{"formula": "perovskite (BaZrO₃)_8 cell with La occupying 1 and Li occupying 1 of the Ba positions", "case": "lowest arrangement found, stress-free, space group Pm, pseudocubic axes a ≤ b ≤ c", "xc": "DFT-LDA", "remark": "not checked against measurements; the cell is polar, so this may be a frozen ferroelectric's response; includes local shifts around the defects", "polarization P from ionic displacements and formal charges [μC cm⁻²]": 8.6}
{"formula": "Zn-substituted perovskite BaTiO₃ (1 Zn on Ba sites per 8 formula units)", "case": "stress-free, space group P4mm, pseudocubic axes a ≤ b ≤ c", "xc": "DFT-LDA", "remark": "not checked against measurements; the cell is polar, so this may be a frozen ferroelectric's response; includes local shifts around the defects", "polarization P from ionic displacements and formal charges [μC cm⁻²]": 33.6}
{"formula": "perovskite-phase BaZrO₃ with 1 aluminum substituted for zirconium and 1 hydrogen interstitial for every 8 formula units", "case": "lowest arrangement found, stress-free, space group P1, pseudocubic axes a ≤ b ≤ c", "xc": "DFT (PBEsol)", "remark": "not checked against measurements; functionals disagree on whether it's polar; the cell is polar, so this may be a frozen ferroelectric's response; includes local shifts around the defects", "polarization P from ionic displacements and formal charges [μC cm⁻²]": 2.0}
{"formula": "Nb-substituted perovskite KTaO₃ (1 Nb on Ta sites per 8 formula units)", "case": "stress-free, space group R3m, pseudocubic axes a ≤ b ≤ c", "xc": "DFT (PBEsol)", "remark": "not checked against measurements; functionals disagree on whether it's polar; the soft mode is very sensitive to the pseudopotentials; the cell is polar, so this may be a frozen ferroelectric's response; includes local shifts around the defects", "polarization P from ionic displacements and formal charges [μC cm⁻²]": 5.1}